LaMgRhSi₂ (space group I4̄m2), germanium-for-silicon substitution, substituted fraction x = 1/10; r2SCAN; energy of substitution: -0.03 eV
GaHf₂Zn₂(110) surface (space group Cmmm), 12.0-Å-thick slab; HSE06; work function φ: 3.72 eV
Fe₂Ir(110) surface (space group C2/m), 5.3-Å-thick slab; PBEsol; work function φ: 4.67 eV
AgAs₂(001) surface (space group P2₁/c), 11.6-Å-thick slab; sX-LDA; calculated Eg (direct): 0.564 eV
IrRu₄(101̄1) surface (space group R3̄m), 6.9-Å-thick slab; PBEsol; specific surface energy: 3.37 J/m^2
CrTa₃W₄(110) surface (space group P4/mmm), 11.1-Å-thick slab; LDA; work function φ: 4.56 eV
Cr₂Ti (space group Fd3̄m), gallium-for-titanium substitution, substituted fraction x = 1/8; r²SCAN+rVV10; density of states N(E) averaged over approximately EF ± 0.4 eV: 0.694 states/eV per atom
C₆NbTa₂W₃ (space group Cm), neutral vacancy on the tungsten sublattice (site 2 of 3), vs. pure elements, 24 atoms/cell; PET-OMAD-S (machine-learned potential); formation energy: 5.98 eV
Br₆Rb₂Zr (space group I4/m), neutral interstitial argon, vs. pure elements, 36 atoms/cell; AM05 (remark: doubtful: it includes the strain energy of another functional's geometry); formation energy: 0.99 eV
TaPd2Cu (space group I4/mmm); PBEsol (remark: without LO-TO splitting); highest-frequency Γ mode without LO–TO splitting: 226 cm-1
Mg₃PdPt(001) surface (space group Cmcm), 9.1-Å-thick slab; optPBE-vdW; work function φ: 4.24 eV
CuAl2AsSe2 (space group I-4m2), (100) surface, 7.9 Å film; vdW-DF2 (remark: doubtful: it includes the strain energy of another functional's geometry); specific surface energy: 0.57 J/m^2
hcp Co(0001) surface, 9.9-Å-thick slab; LDA (VWN); density of states N(E) averaged over approximately EF ± 0.2 eV: 0.973 states/eV per atom; spin polarization near the Fermi level: -63.27 %; maximum local spin moment: 1.685 μB
AgBiMg(110) surface (space group F4̄3m), 21.1-Å-thick slab; HSE06; calculated bandgap energy: 0.00 eV
I₆K₂Mn (space group Fm3̄m); r²SCAN+rVV10; total magnetic moment per atom: 0.35 μ_B/atom
Ba2CoB2O6 (space group C2/m), (100) surface, 12.5 Å film; r²SCAN+rVV10 (remark: not the ground state); maximum local spin moment: 2.663 μB
HfMgSc₂ (space group P4/mmm), neutral magnesium-on-scandium antisite defect, 48-atom simulation cell; HSEsol; density of states N(E) averaged over approximately EF ± 0.4 eV: 0.681 states/eV per atom
HfS₂Se₄Sn₂, sheet; HSE06; ionization potential: 6.47 eV
LaZr2Ga2 (space group I4/mmm), (100) surface, 6.4 Å film; MACE-MPA-0 (machine-learned potential); specific surface energy: 1.19 J/m^2
Al₃Co (space group P4₂/mnm), neutral aluminum-on-cobalt antisite defect, supercell size: 32 atoms, chemical potential limit: Al-rich; LDA (remark: doubtful: it includes the strain energy of another functional's geometry); formation energy: 1.71 eV
ErMn₂Si₂(100) surface (space group I4/mmm), 3.8-Å-thick slab; r²SCAN+SOC; total magnetic moment per atom: 1.92 μ_B/atom
Co₂Ge₇Hf₄Ni₂Si (space group Cm); PBEsol; density of states N(E) averaged over approximately EF ± 0.4 eV: 0.432 states/eV per atom; ΔH_mix relative to Hf₂CoNiSi₄ (Pm) and Hf₂CoNiGe₄ (Pm): 6.766 meV atom⁻¹
monoclinic InNbO₄, selenium-for-oxygen substitution (next to 1 Nb), substituted fraction x = 1/16; LDA; calculated largest energy gap near the Fermi level: 2.232 eV; calculated HOMO-LUMO energy gap ΔEHL: 2.232 eV
CoIn6 (space group P4/mmm), Zn substituting for In (site 1 of 3), 1 in 24; LDA (VWN); density of states N(E) averaged over approximately EF ± 0.4 eV: 0.590 states/eV per atom
Au₂In₂Sn (space group P3̄m1), copper-for-gold substitution, substituted fraction x = 1/12; PBEsol; density of states N(E) averaged over approximately EF ± 0.4 eV: 0.412 states/eV per atom
Hg₈TaZr₇ (space group C2/m), dopants far apart; HSE06; density of states N(E) averaged over approximately EF ± 0.4 eV: 0.714 states/eV per atom
Bi₂Se₂Te, iodine-for-selenium substitution (6-fold site) in a sheet, substituted fraction x = 1/14; r²SCAN+rVV10 (remark: doubtful); work function φ: 4.00 eV
GeSSe₇Sn₃ (space group P3m1), bismuth-for-selenium substitution (site 6 of 7), substituted fraction x = 1/21; r²SCAN+rVV10 (remark: doubtful: it includes the strain energy of another functional's geometry); energy of substitution: 1.70 eV
SbSe₈V₄(001) surface (space group F4̄3m), 15.3-Å-thick slab; PBEsol; calculated bandgap energy: 0.00 eV
AlAs₄In₆Sb₃ (space group R3m), neutral vacancy on the arsenic sublattice (site 1 of 4), vs. pure elements, 42 atoms/cell; LDA (remark: doubtful: it includes the strain energy of another functional's geometry); formation energy: 2.36 eV
C₂MgSSc₄ (space group P6̄m2), neutral vacancy on the scandium sublattice (6-fold site), 32-atom simulation cell; HSE06; density of states N(E) averaged over approximately EF ± 0.4 eV: 0.247 states/eV per atom
AuCa₄N₂Sn(010) surface (space group Amm2), 8.7-Å-thick slab; r²SCAN+SOC; calculated bandgap energy: 0.00 eV